## amorphous SiO$_{2}$ with 4.1 OH/nm², bis(ethylcyclopentadienyl)ruthenium adsorbed on a full inhibitor layer of dichlorodimethylsilane (bound by SiMe2Cl2 + H* → SiC2H6Cl* + HCl; 2.8 per nm²), less one molecule per cell,, 1.45 nm² cell
transition-state theory on rev-vdW-DF2//r2SCAN+rVV10 results
remark: not checked against measurements; one patch of a glass that a learned potential made; the slab has a lower form; with estimated vibrations
molecular desorption activation energy from the local Arrhenius slope at 250 °C: 0.64 eV
log10 of the rate constant for non-dissociative desorption in s⁻¹ at 150 °C: 10.6
log10 of the rate constant for non-dissociative desorption in s⁻¹ at 250 °C: 12.1
log10 of the rate constant for non-dissociative desorption in s⁻¹ at 350 °C: 13.1

## bare W(110) slab, (diisopropylamino)silane adsorbed on a full inhibitor layer of (dimethylamino)trimethylsilane (bound by SiMe3(NMe2) → SiC5H14N* + ½ H2; 2.0 per nm²), 1.48 nm² cell
transition-state theory on rev-vdW-DF2//r2SCAN+rVV10 results
remark: not checked against measurements; the inhibitors move aside, over an unknown barrier; with estimated vibrations
molecular desorption activation energy from the local Arrhenius slope at 250 °C: 0.90 eV
log10 of the rate constant for non-dissociative desorption in s⁻¹ at 150 °C: 8.0
log10 of the rate constant for non-dissociative desorption in s⁻¹ at 250 °C: 10.1
log10 of the rate constant for non-dissociative desorption in s⁻¹ at 350 °C: 11.5

## bare Ru(0001) slab, MoCl5 adsorbed on a full inhibitor layer of trimethoxy(propyl)silane (bound by Si(nPr)(OMe)3 → SiC6H15O3* + ½ H2; 1.9 per nm²), less one molecule per cell,, 1.57 nm² cell
transition-state theory on optB88-vdW//r2SCAN+rVV10 results
remark: not checked against measurements; with estimated vibrations
molecular desorption activation energy from the local Arrhenius slope at 400 °C: 5.32 eV
log10 of the rate constant for non-dissociative desorption in s⁻¹ at 250 °C: -32.7
log10 of the rate constant for non-dissociative desorption in s⁻¹ at 400 °C: -21.2
log10 of the rate constant for non-dissociative desorption in s⁻¹ at 550 °C: -14.0

## amorphous Al2O3 with 7.2 OH per nm², W(CO)6 adsorbed on a full inhibitor layer of (dimethylamino)trimethylsilane (bound by SiMe3(NMe2) + H* → SiC3H9* + C2H7N; 2.7 per nm²), less one molecule per cell,, 1.11 nm² cell
transition-state theory on ωB97M-V//r2SCAN+rVV10 results
remark: not checked against measurements; one patch of a glass that a learned potential made; the slab has a lower form; with estimated vibrations
molecular desorption activation energy from the local Arrhenius slope at 250 °C: 0.65 eV
log10 of the rate constant for non-dissociative desorption in s⁻¹ at 150 °C: 8.8
log10 of the rate constant for non-dissociative desorption in s⁻¹ at 250 °C: 10.3
log10 of the rate constant for non-dissociative desorption in s⁻¹ at 350 °C: 11.3